Calculated properties

At the GGA-PBEsol level, NaVF$_4$ (sodium vanadium fluoride) (P2$_1$/c, #14) shows a formation energy of -2.85 eV per atom.